Calculated properties

When ScRh2Si (space group I4/mmm) is calculated with mBEEF, the electronic density of states near the Fermi level (within about 0.2 eV) is 0.261 states/eV per atom and the average v_F is 6.814 10⁵ m/s.
We ran v2-sregTM on a neutral Rh-on-Sb antisite in LaRhNiSnSb (space group P4/nmm) (30-atom cell) and found that its electronic density of states near the Fermi level (within about 0.4 eV) is 0.659 states/eV per atom.
We ran BEEF-vdW on Ag substituting for In in Hf6RuIn2 (space group P-62m) (1 in 6) and found that its electronic density of states near the Fermi level (within about 0.4 eV) is 1.087 states/eV per atom.
When SrCu2O3 (space group P2/m) is calculated with r2SCAN, the electronic density of states near the Fermi level (within about 0.4 eV) is 0.300 states/eV per atom.